NiSi (Pmmn), (010) facet, 14.7 Å thin film; DFT (LDA); DOS within ~0.2 eV of EF: 0.332 states/eV per atom